DFT results

With r2SCAN+rVV10, we obtain for one Ca atom on a free-standing graphene membrane with a H-terminated nanopore made by removing one six-membered ring, with 6 rim atoms bearing one H each (at the transition state for passing through) a vertical distance from the sheet midplane of 0.00 Å, a QTAIM charge of Ca of 1.47 e, a Hirshfeld spin population of Ca, N↑ − N↓ of 0.00 Bohr magnetons, a total spin moment M_tot of 0 Bohr magnetons, a shortest calcium–hydrogen distance of 2.21 Å and a shortest calcium–carbon distance of 2.43 Å.